Computed values

Calculations on the (100) surface of ZnIn2GeN4 [I-42m] (4.8 Å film) with HISS yield a calculated smallest direct gap of 0.235 eV.

With DFT-HSE06, we obtain for an orthorhombic RbCu2I3(001) slab [Pnma] (d_slab = 16.6 Å) a calculated smallest direct gap of 3.594 eV.